First-principles data

r2SCAN+rVV10 run on Si(111), with one H on each top Si atom, etch step (*Si)GeH3 + HCl(g) → *SiH + GeH3Cl(g) (HCl breaking the last Ge-Si back bond), 1.15 nm² cell finished: bond distance of the new Si–H bond in the final state = 1.50 Å